{"compound": "BiAlNaH", "space_group": "P63mc", "method": "PET-OMat-S (machine-learned potential)", "bulk modulus K [GPa]": 20}
{"compound": "CaMg2H6", "space_group": "P4/mmm", "system": "+2.4% biaxial strain in the (110) plane", "method": "DFT-PBEsol", "static dielectric constant": 15}